1. the gas-phase oxidative addition Ir(acac)(cod) + CH3OH → IrH(CH3O)(acac)(cod), acac: acetylacetonate, cod: 1,5-cyclooctadiene: ωB97X-D3(BJ) Hirshfeld charge of Ir in the first reactant 0.20 e, reacting O-H bond distance in reactant 2 0.96 Å, Mayer bond index for the O-H bond that reacts in the second reactant 0.98, oxygen partial charge in reactant 2 (Hirshfeld scheme) -0.26 e
2. oxidative addition IrH(PF3)3(g) + SiH2Cl2(g) → IrH2(SiHCl2)(PF3)3(g): ωB97X-D3(BJ) Hirshfeld charge of Ir in the first reactant -0.23 e, reacting Si-H bond distance in reactant 2 1.47 Å, Mayer bond index for the Si-H bond that reacts in the second reactant 0.94, silicon partial charge in reactant 2 (Hirshfeld scheme) 0.35 e
3. gas-phase oxidative addition Ir(EtCp) + HBr → IrH(EtCp)Br: ωB97X-D3(BJ) Hirshfeld charge of Ir in the first reactant 0.04 e, reacting Br-H bond distance in reactant 2 1.42 Å, Mayer bond index for the Br-H bond that reacts in the second reactant 0.99, bromine partial charge in reactant 2 (Hirshfeld scheme) -0.10 e